Computed values

According to r2SCAN meta-GGA, La2Mg4CuAg in Amm2 has a shear modulus G of 25.4 GPa, a Young's modulus of 64.7 GPa, a Poisson coefficient of 0.28, a D_calc of 4.64 g/cc, a bulk modulus of 48.1 GPa and a universal anisotropy of 0.75.
According to r2SCAN meta-GGA, Ni3Si5Zn in No. 15 has a Zn-site V_zz of -0.49 ×10²¹ V/m², a (V_xx − V_yy)/V_zz at the Zn site of 0.83, a Zn quadrupolar coupling magnitude of 1.45 MHz and a highest ν_NQR(Zn) of 0.394 MHz.
According to r2SCAN meta-GGA, AgMgPtSc in No. 216 has a scandium 3d density of states at the Fermi energy per eV per scandium atom of 1.02, a platinum 5d density of states at the Fermi energy per eV per platinum atom of 0.20 and a silver 4d density of states at the Fermi energy per eV per silver atom of 0.053.
According to r2SCAN+U, pyrochlore Ce2O7Ti2 has a heat of formation of -3.62 eV per atom.